Simulation summary

| Crystal | Case | Method | Remark | Quadrupole coupling C_Q of ¹⁷O [MHz] |
|---|---|---|---|---|
| amorphous InGaZnO4 | O atom (bonded to 4 In; 3.72 Å from the defect) at an O vacancy holding two H (charge 0; as two H on metals; the missing O was bonded to 3 In and 1 Zn; nearest metals In at 2.1 Å, In at 2.3 Å, Zn at 2.3 Å, In at 2.4 Å and Zn at 2.9 Å) | LAK on r2SCAN geometries | such values missed their lab check; a learned potential made the glass; includes a lasting rearrangement of the glass | -1.12 |